First-principles data

## InAlAs2 (space group F-43m)
PET-OMAD-S (machine-learned potential) results
atomic volume: 25 Å³ per atom

## InGa₅AsSb₅ (space group No. 8)
DFT-r2SCAN results
remark: doubtful: the gap is so narrow that the bands may be crossed or inverted
calculated energy band gap: 0.1 eV

## Pb₂ZrRuO₆ (space group No. 99)
MACE-MPA-0 (machine-learned potential) results
wavenumber of the lowest-lying optical phonon at the Brillouin zone centre (negative if imaginary): -47.91 cm⁻¹

## half-Heusler ZrCoBi
DFT-PBEsol results
ΔH_f: -0.5 eV per atom

## Sr₂NbAuO₆ (space group No. 225)
PBE+rVV10L results
N(E) within ~0.2 eV of E_F: 0.263 states/eV per atom

## Ga₃Al₂AsSb₄ (space group No. 8), biaxial ε_∥ = -2%, (001) plane
DFT-PBEsol results
distance from As to its farthest first-shell neighbor: 2.500 Å
strain component in the direction normal to (001): 1.604 %

## BaWO₄ (space group No. 88), P = 6 GPa
DFT-r2SCAN results
atomic volume: 16 Å³ per atom

## LuMnO3 (space group P63cm)
PBE+U results
unit-cell edge length a: 6.081 Å
c-axis lattice parameter: 11.43 Å
observed: a = 6.046, c = 11.394 Å (hexagonal YMnO3 type)